Simulation summary

hexagonal gadolinium oxide, [1-100], [0001] shear strain component = +2.25% by rigid-ion Morse (force field) → wavenumber of the lowest-lying optical phonon at the Brillouin zone centre (negative if imaginary) 87.96 cm-1
tetragonal Ge2LaMnPd (space group #119), -1% biaxial strain parallel to (110) by r2SCAN → wavenumber of the lowest-lying optical phonon at the Brillouin zone centre (negative if imaginary) 71.00 cm-1
SrMg2Sn2 (space group I4/mmm), +1.2% uniaxial strain along [110] by r2SCAN → wavenumber of the lowest-lying optical phonon at the Brillouin zone centre (negative if imaginary) 46.25 cm-1
cubic In2Rh (space group #225) by LDA → wavenumber of the lowest-lying optical phonon at the Brillouin zone centre (negative if imaginary) 147.6 cm-1
tetragonal CuGeInS4 (space group #82), +1% biaxial strain parallel to (100) by PBEsol → wavenumber of the lowest-lying optical phonon at the Brillouin zone centre (negative if imaginary) 82.23 cm-1
orthorhombic Ga3N5Y2 (space group #44) by PET-MAD-S 1.6 (machine-learned potential) → wavenumber of the lowest-lying optical phonon at the Brillouin zone centre (negative if imaginary) 107.7 cm-1
cubic CaZrF6 (space group Fm-3m), +0.8% biaxial strain in the (001) plane by r2SCAN → wavenumber of the lowest-lying optical phonon at the Brillouin zone centre (negative if imaginary) 36.06 cm-1, relative permittivity εr (electronic contribution, averaged over directions) 1.889, long-wavelength index of refraction (isotropic average) 1.374, signed birefringence (nε − nω) 0.000
rhombohedral Al6O12Te (space group #148) by SevenNet-l3i5 (machine-learned potential) → wavenumber of the lowest-lying optical phonon at the Brillouin zone centre (negative if imaginary) 213.6 cm-1